DFT results

C<sub>2</sub>CsN<sub>5</sub> (C2/c) by r2SCAN -> bulk modulus 15 GPa
AsCaCo<sub>2</sub>P (I4mm) by r2SCAN -> electrons per atom (filled shells, P 3p) 3.9, band centre from the Fermi level (filled shells, P 3p) -4.80 eV
TlTa(AsO4)2 (P-3m1) by r2SCAN -> electron effective mass 0.87 m_e
BaCoO2 (P3121) by r²SCAN+U -> elastic constant (C11) 132 GPa, elastic constant (C12) 75.4 GPa, elastic constant (C13) 69.7 GPa, elastic constant (C33) 125 GPa, elastic constant (C44) 36.6 GPa, elastic constant (C14) -1.2 GPa